Simulation summary

Task: estimate the r2SCAN-D4/SMD//B3LYP-D4 result for Si–N bond cleavage in the silicon nitride cluster model SiF3-NHSiH3 by HF with acetic acid in aqueous solution (1 M pre-complexed etchant, +3 explicit H2O, associative route) (remark: this method missed its lab check; the change with temperature is unreliable; ωB97M-V's Si-N barriers are far below those from measured etch rates).
Answer: log10 of the Eyring rate per bond in s⁻¹ (80 °C, 1 mol/L of preassociated etchant) 7.5